First-principles data

compound & method & log₁₀ of the free-hole density n_h in cm⁻³ & base-10 logarithm of the equilibrium solubility in cm⁻³ & μ − μ_sat [eV] \\
\hline
4H polytype of SiC containing 10^20.7 Al dopant atoms/cm³ after growth at 2200 °C with anion share 1 & HSE06 defect energies in mass action & 20.36 & 20.30 & 0.460 \\